crystal	symmetry	case	method	result
Al2MgGeN4	No. 31	-	DFT (r2SCAN)	rigidity modulus 111 GPa; elastic modulus (E) 278 GPa
MgSrBaTeO6	No. 216	-	DFT (r2SCAN)	magnetic moment per atom 0.00 μ_B/atom
AlNi5Fe2	No. 139	-	DFT (r2SCAN)	mass per unit volume 8.11 g/cm3; energy relative to the most stable decomposition products 23 meV/atom; cohesive energy (E_coh) 4.75 eV atom⁻¹; DOS at the Fermi level 0.60 per eV per atom
GaBe2CuSe4	No. 82	-	DFT (r2SCAN)	magnetic moment per atom 0.00 μ_B/atom
MgCaBaAs2(1 3 0)	No. 36	-	r²SCAN+rVV10	ionisation energy 3.13 eV
Zn2OSe	No. 122	-	DFT (r2SCAN)	volume per atom 16.4 A^3/atom
chalcopyrite CuAlS2	I-42d	(102) surface	DFT (r2SCAN)	E_surf 0.71 J/m^2
Sn4Ni3Y4	No. 146	-	DFT (r2SCAN)	formation energy -0.48 eV atom⁻¹
AlCuTeS	No. 9	-	hybrid DFT (HSE06)	calculated bandgap 2.51 eV
Nb2BiO6	No. 12	-	PBEsol+DMFT at 600 K	proportion of states on the magnetic ions at the poorer edge of the DMFT band gap, defined as 0 if the gap is absent or set by a broad band 0.00 %
CeB2C	No. 166	nonmagnetic calculation	DFT (r2SCAN)	rigidity modulus 123 GPa; elastic modulus (E) 297 GPa
Co2NaS4(1 0 0)	No. 6	nonmagnetic calculation	DFT (r2SCAN)	E_surf 0.51 J/m^2